Simulation summary

Q: What does GGA-PBE give for Cd6Hg2MgTe10Zn (Pm, No. 6) (-2% biaxial strain in the (001) plane)?
A: The d_max from Te to its first coordination shell is 2.868 Å and the (001) out-of-plane strain is 1.541 %.

Task: estimate the GGA-PBE result for Ge6SeSnTe6 (Cm, No. 8) (+3% uniaxial strain along [100]) (remark: doubtful).
Answer: d_max from Te to its first coordination shell 3.390 Å

Task: estimate the r²SCAN result for SSe3Sn6Te2 (C2/m, No. 12) (+2.4% biaxial strain in the (001) plane).
Answer: d_max from Te to its first coordination shell 3.279 Å and (001) out-of-plane strain -2.153 %

Q: What does PBE+D3(BJ) give for NbPtSe2Te2 (P2/m, No. 10) (at 2 GPa)?
A: The d_max from Te to its first coordination shell is 2.754 Å and the ΔV/V0 is -4.116 %.